{"compound": "Hf₂AuN", "space_group": "P6₃/mmc", "system": "Sb atom occupying an Au lattice site (Sb_Au), 1/8 substitution", "method": "r2SCAN", "N(E) within ~0.4 eV of E_F [states/eV per atom]": 0.387}
{"compound": "MgIn₂Ga₉", "space_group": "P4/mmm", "method": "HSE06", "N(E) within ~0.4 eV of E_F [states/eV per atom]": 0.322}
{"compound": "CV₂", "space_group": "P3̄m1", "system": "Ir atom occupying a vanadium lattice site (Ir_V), 1/18 substitution", "method": "HSE06", "N(E) within ~0.4 eV of E_F [states/eV per atom]": 0.350}
{"compound": "(110)-oriented V₄MnAl surface", "space_group": "P4/mmm", "system": "film 4.2 angstroms in thickness", "method": "r2SCAN", "average nearest-neighbour interatomic distance [Å]": 2.363, "slab thickness between the outermost nuclei [Å]": 3.241, "minimum atomic pair distance r_min [Å]": 2.261}
{"compound": "(110)-oriented AuGeP₂ surface", "space_group": "I4̄2d", "system": "film 5.9 angstroms in thickness", "method": "HSE06", "work function [eV]": 5.17}
{"compound": "Mg₃AuN", "space_group": "Pm3̄m", "system": "neutral Mg self-interstitial (Mgᵢ), 40-site supercell", "method": "SCAN", "remark": "doubtful", "N(E) within ~0.4 eV of E_F [states/eV per atom]": 0.291}
{"compound": "(100)-oriented In₂GaAs₂Sb surface", "space_group": "I4̄m2", "system": "film 10.7 angstroms in thickness", "method": "HSEsol", "electron affinity χ [eV]": 4.00}
{"compound": "Ti₃Ga₂N", "space_group": "P4₁32", "system": "neutral N vacancy (V_N), 24-atom cell, μ_i = μ_i(pure element)", "method": "PET-OMat-S (machine-learned potential)", "E_f [eV]": 3.96}
{"compound": "TiNi₂Ga", "space_group": "P4/mmm", "system": "neutral Ti vacancy (V_Ti), 32-site supercell", "method": "PBEsol", "N(E) within ~0.4 eV of E_F [states/eV per atom]": 0.769}
{"compound": "DyCuSn", "space_group": "P6₃mc", "method": "HSE06", "magnetization M [Bohr magnetons per atom]": 1.68}
{"compound": "hcp Ag", "space_group": "P63/mmc", "system": "Na substituting for Ag, 1 in 36", "method": "r2SCAN", "ΔE_sub [eV]": 0.06}
{"compound": "TiNbAl₂", "space_group": "P4/mmm", "system": "Hf atom occupying a Nb lattice site (Hf_Nb), 1/8 substitution", "method": "PET-MAD-S 1.6 (machine-learned potential)", "ΔE_sub [eV]": -0.06}
{"compound": "(100)-oriented YPdAuAg surface", "space_group": "I4̄m2", "system": "film 4.2 angstroms in thickness", "method": "r2SCAN", "theoretical VBM–CBM gap [eV]": 0.00}
{"compound": "CuGaSi₂O₆", "space_group": "R3", "system": "neutral antisite Cu on the Ga sublattice (Cu_Ga), 40-site supercell", "method": "r2SCAN+rVV10", "net magnetic moment of the simulation cell (spin only) [μB]": 2, "highest spin magnetic moment among all atomic sites [μB]": 0.389}
{"compound": "Ti₃MoIr", "space_group": "Cmcm", "method": "r2SCAN", "lattice parameter a [Å]": 4.425, "b-axis lattice constant [Å]": 15.71, "unit cell dimension c [Å]": 4.446, "mass per unit volume [g/cm^3]": 9.281, "average nearest-neighbour interatomic distance [Å]": 2.654, "minimum atomic pair distance r_min [Å]": 2.632}
{"compound": "(112̄0)-oriented ordered Cd₀.₈Zn₀.₂S₀.₈Te₀.₂ surface", "space_group": "R3m", "system": "film 4.1 angstroms in thickness", "method": "HSE06", "theoretical minimum direct energy gap [eV]": 3.120}
{"compound": "(110)-oriented Rb₂RhCo₂S₄ surface", "space_group": "Fmmm", "system": "film 9.8 angstroms in thickness", "method": "HSE06", "highest spin magnetic moment among all atomic sites [μB]": 1.915}
{"compound": "ordered InP₀.₅Sb₀.₅", "space_group": "P2₁/m", "method": "HSE06", "N(E) within ~0.2 eV of E_F [states/eV per atom]": 0.291}
{"compound": "ordered Ba₀.₅Sr₀.₂₅Ca₀.₂₅Se", "space_group": "P2/m", "system": "neutral Ba self-interstitial (Baᵢ), 32-atom cell, μ_i = μ_i(pure element)", "method": "r2SCAN+D3(BJ)", "remark": "doubtful: it includes the strain energy of another functional's geometry", "E_f [eV]": 2.47}
{"compound": "Sc₂IrAl", "space_group": "Fm3̄m", "system": "Y atom occupying a Sc lattice site (Y_Sc), 1/16 substitution", "method": "HSE06", "N(E) within ~0.4 eV of E_F [states/eV per atom]": 0.276}
{"compound": "(0001)-oriented Ni₂Se₃ surface", "space_group": "R3̄c", "system": "film 5.2 angstroms in thickness", "method": "HSE06", "remark": "doubtful: the cells may be in different spin or electronic states, so their differences needn't come from the stated change", "N(E) within ~0.4 eV of E_F [states/eV per atom]": 0.302, "electron spin polarization in an energy window around E_F [%]": 13.50, "highest spin magnetic moment among all atomic sites [μB]": 1.168}
{"compound": "Hf₂NbTi₂C₅", "space_group": "R3̄m", "system": "Ag atom occupying a Ti lattice site (Ag_Ti), 1/8 substitution", "method": "r2SCAN", "lattice parameter a [Å]": 3.193, "unit cell dimension c [Å]": 38.88, "doped-site bond distance d_avg, averaged over the 6 nearest neighbours [Å]": 2.321, "relative change in mean atomic volume [%]": 1.165}
{"compound": "TaW₄Si₁₀", "space_group": "I4/mmm", "system": "Re atom occupying a W lattice site (Re_W) (site 1 of 2), 12.5% Re doping", "method": "r2SCAN", "lattice parameter a [Å]": 3.219, "unit cell dimension c [Å]": 39.28, "doped-site bond distance d_avg, averaged over the 10 nearest neighbours [Å]": 2.618, "relative change in mean atomic volume [%]": -0.343}
{"compound": "Ti₅Ru₄Zn", "space_group": "P4/mmm", "system": "neutral Ti vacancy (V_Ti) (site 1 of 3), 40-atom cell, μ_i = μ_i(pure element)", "method": "PBEsol", "remark": "doubtful", "E_f [eV]": 4.22}